Calculations on Er on the Pb site in orthorhombic perovskite lead zirconium oxide (Pbam) (4h Wyckoff site, 8 O neighbours, mean distance 2.73 Å) with HSE06 hybrid DFT yield a closest erbium–oxygen distance, charge state +1 of 2.31 Å, an Er off-site displacement, q = +1 of 0.14 Å, a closest erbium–oxygen distance, charge state -1 of 2.24 Å and an Er off-site displacement, q = -1 of 0.20 Å.
With HSE06 hybrid DFT, we obtain for Er on Al's site in rhombohedral LaAlO3 (R-3c) a closest erbium–oxygen distance, charge state +1 of 2.10 Å, an Er off-site displacement, q = +1 of 0.04 Å, a closest erbium–oxygen distance, charge state 0 of 2.11 Å and an Er off-site displacement, q = 0 of 0.00 Å.